Calculated properties

KInOSe (Pmm2) (+2.4% uniaxial strain along [100], other dimensions held) was studied in DFT (LDA), where its computed band gap equals 0.00 eV.
Within DFT-HSE06, hexagonal WSi2 (P6222, hexagonal) (+1% biaxial strain in the (11-20) plane) is found to have a computed band gap of 0.45 eV. In the lab, WSi2 (hexagonal, P6222) shows a band gap of 0.4 eV (film, resistivity vs temperature).
Within DFT-HSE06, BaSrTi2O6 (Amm2, orthorhombic) (on the lattice of BaSrHf2O6) is found to have a computed band gap of 3.95 eV. In the lab, Ba0.5Sr0.5TiO3 (alloy, Pm-3m) shows an optical gap of 3.05 eV (film, spin-coated at 5500 rpm on Si, annealed at 850 C, Tauc plot from reflectance).
Within optB88-vdW, Zr3TiS5Se3 (P3m1, trigonal) is found to have a computed band gap of 0.30 eV.
MgZn5S6 (Cm) (at 8 GPa) was studied in DFT-PBE, where its computed band gap equals 2.62 eV.
Within GW (G₀W₀@PBE), ordered InSe0.5S0.5 (R3m, rhombohedral) is found to have a computed band gap of 1.17 eV.
anatase TiO2 (I41/amd, tetragonal) was studied in GW (G₀W₀@PBEsol), where its computed band gap equals 3.68 eV. In the lab, it shows a band gap of 3.2 eV (anatase).
K3ZnCl5 (I4/mcm, tetragonal) was studied in HSE06@PBE, where its computed band gap equals 5.68 eV.
SnCdO2 (P4mm, tetragonal) (on the lattice of SnZnO2) was studied in DFT (LDA), where its computed band gap equals 0.24 eV.
Within PBE+D3(BJ), AuAg2In (Fm-3m, cubic) (at 6 GPa) is found to have a computed band gap of 0.00 eV.
YF3 (Pm-3m) was studied in PBE0, where its computed band gap equals 9.97 eV.
GeSnO4 (Cmmm) was studied in GW (G₀W₀@PBE), where its computed band gap equals 2.64 eV.